At the r2SCAN+rVV10 level, CdBr₂F₈ (P4/mcc) shows a dn_avg/dP of 18.05 10⁻³ per GPa, a largest stress-optical coefficient of 12.6 per TPa, a maximum acousto-optic figure of merit M_2 for longitudinal waves of 10.03 10⁻¹⁵ s³/kg and a largest Brillouin scattering figure of merit n⁷p²/ρv of 168.9 10⁻⁹ m² s/kg.